DFT results

## interstitial H in non-crystalline In-Zn oxide of metal ratio In:Zn = 1:2, structure 3, 156 atoms per cell
r²SCAN results
remark: a learned potential made the glass; the activation energy is too high, to judge by measurements
long-range diffusion barrier relative to the most stable site, q = +1: 1.29 eV